DFT results

| crystal | space group | system | functional | remark | result |
|---|---|---|---|---|---|
| BaPt2Zn2 | I4/mmm | - | r2SCAN meta-GGA | - | formation energy from the elements -0.70 eV/atom |
| B3N2P | Imm2 | biaxially strained by +3.6% in the (100) plane, cell otherwise fixed | SOGGA11 | without LO-TO splitting | top zone-centre optical mode 896 cm^-1 |
| MgCd3STe3 | R3m | - | r²SCAN+D4 | - | electron band mass 0.16 m0 |
| TlSiO3 | P-31m | - | DFT (PBEsol) | without LO-TO splitting | top zone-centre optical mode 773 cm^-1 |